La3Pt3InGa2 (Amm2) was studied in DFT (r2SCAN), where its mean distance from Ga to its 12 nearest neighbours equals 3.133 Å.